Calculated properties

1. Tl2AgVS4 (space group C2/c): r2SCAN+rVV10 magnetic moment 0.00 μB/atom
2. perovskite sodium antimonate (space group #62): DFT-r2SCAN magnetic moment 0.00 μB/atom
3. CrO2Rb (space group #166): DFT-r2SCAN magnetic moment 0.00 μB/atom
4. Cs2I6NaRh (space group #225): r2SCAN+rVV10 magnetic moment 0.00 μB/atom
5. Te6Th2Tl (space group #71): DFT-PBEsol magnetic moment 0.00 μB/atom
6. Cl4CrFK2 (space group #123): r2SCAN+U magnetic moment 0.00 μB/atom
7. Cu2HfLi2S4 (space group #166): DFT-r2SCAN magnetic moment 0.00 μB/atom
8. LiBO2 (space group I-42d): r2SCANh magnetic moment 0.00 μB/atom
9. Au3BiK6 (space group #225): DFT-r2SCAN magnetic moment 0.00 μB/atom
10. BaGe2As2 (space group P42mc): DFT-r2SCAN magnetic moment 0.00 μB/atom
11. Ru3Si2Tm (space group #191): DFT-r2SCAN (remark: 4f moments left out; the magnetic order is undecided) magnetic moment 0.17 μB/atom
12. elpasolite cesium sodium bismuth chloride: DFT-r2SCAN magnetic moment 0.00 μB/atom
13. MnNa2O4Ru (space group #10): r2SCAN+U (remark: the magnetic order is undecided) magnetic moment 0.00 μB/atom
14. I3Ra5SbSn (space group #8): r2SCAN+rVV10 magnetic moment 0.00 μB/atom
15. CaIr3Si2 (space group #191): DFT-r2SCAN magnetic moment 0.00 μB/atom
16. Gd4Os11W4 (space group #166): DFT-r2SCAN magnetic moment 1.44 μB/atom
17. scandium borate (ScBO3) (space group #167): DFT-PBE magnetic moment 0.00 μB/atom
18. AlCl6Cs2Cu (space group #5): DFT-PBE magnetic moment 0.00 μB/atom
19. K3CoO2(O2) (space group Pmma): DFT-HSE06 magnetic moment 0.25 μB/atom
20. UNSe (space group P4/nmm): r2SCAN+rVV10 magnetic moment 0.33 μB/atom
21. Li2Mn6Na3P6 (space group #35): DFT-r2SCAN magnetic moment 0.00 μB/atom
22. BiBrGd4O4 (space group #59): r2SCAN+rVV10 magnetic moment 0.00 μB/atom
23. SrPbSb2 (space group P4/mmm): optB86b-vdW magnetic moment 0.00 μB/atom
24. Fe2Hf3Ni2Si4 (space group #44): DFT-r2SCAN magnetic moment 0.00 μB/atom